First-principles data

Crystal	System	Theory	Remark	d(C–H) [Å]	d_C-C [Å]	Vertical distance above the highest heavy atom of the adsorbate-free surface [Å]
(101)-oriented α-cristobalite SiO2 with a single-silanol surface concentration of 4.9 × 10¹⁴ cm⁻²	C atom (in C5HCuF6O2; bonded to H and 2 C) of the adsorbed product of the step O-H* + Cu(hfac)2 → O-Cu(hfac)* + Hhfac, adsorbate coverage of 0.61 per nm²	r²SCAN+rVV10	the product may have lower forms	1.08	1.39	2.9